{"formula": "Mg₂Al₂SbSe₅", "sg": "R3̄m", "xc": "r2SCAN+rVV10", "mass fraction released as Se in the first step [%]": 19.1}
{"formula": "RbScSe₂", "sg": "C2/c", "xc": "r2SCAN+rVV10", "mass fraction released as Se in the first step [%]": 13.7}
{"formula": "RbCuSc₂Se₄", "sg": "Cmcm", "xc": "r2SCAN+rVV10", "mass fraction released as Se in the first step [%]": 7.1}
{"formula": "AlGeSe", "sg": "P3̄m1", "xc": "r2SCAN+rVV10", "mass fraction released as Se in the first step [%]": 44.2}
{"formula": "Tl₂Cu₂SnSe₄", "sg": "Fmm2", "xc": "r2SCAN+rVV10", "mass fraction released as Se in the first step [%]": 12.2}